Calculated properties

[r2SCAN on HSE06 geometries] monoclinic hafnium oxide (No. 14), Bᵢ center, charge -2, spin 1/2, about C1 symmetry, nucleus: Hf with 7 O at 2.12 to 2.34 Å and 1 B at 2.26 Å, 2.26 Å from the atom with the most spin (remark: hardly checked against measurements for such a metal; this charge is never the stable one; the orbital term is left out, and may be large; the isotropic part lacks core polarization): isotropic hyperfine coupling constant of ¹⁷⁷Hf = 11.0 MHz, dipolar ¹⁷⁷Hf hyperfine coupling constant T (A∥ = a_iso + 2T) = 2.62 MHz